Computed values

formula, space group, case, theory, remark, result
gaseous Si(CF3)2, -, name: bis(trifluoromethyl)silicon, binary-encounter-Bethe (BEB) theory on G0W0 levels//ωB97X-D3(BJ), this method missed its lab check, maximum total EI cross section 12.8 Å²
TiB2, P6/mmm, "vacancy-assisted zinc migration, Ti-substitutional, in a pair with V_Ti, rich limits at Δμi = 0 or zero vacancy formation energy, whichever is reached first, without other compounds", PBEsol on r2SCAN geometries, the same calculation in r2SCAN missed its lab check; may not be converged with the cell's size; an upper bound; diffusion in real samples may be far faster, "activation energy of diffusion with equilibrium vacancies, Ti-rich 10.88 eV; activation energy of diffusion with equilibrium vacancies, B-rich 7.49 eV"
VN, P-6m2, "vacancy-assisted scandium migration, on the V sublattice, in a pair with one V vacancy", optB86b-vdW on r2SCAN geometries, not checked against measurements; a structure wasn't relaxed in its final electronic state; activation energies built on it missed their lab check, "migration barrier within the (001) plane 2.61 eV; Em (3D), upper bound 2.84 eV; highest saddle-point energy for solute jumps, relative to the most stable solute–vacancy pair 1.33 eV"
aqueous-phase scission of the Si-C linkage by H3PO4 in the Si(OSiH3)2(OH)-CH3 cluster representing a low-κ SiCOH dielectric, -, "3 additional explicit water molecules, 1 M etchant, associative pathway, not the lowest path found", PBE0-D3(BJ)/SMD//B3LYP-D4, this method missed its lab check, activation free energy at 25 °C (largest rise from the reactants or any earlier minimum) 185.7 kJ mol⁻¹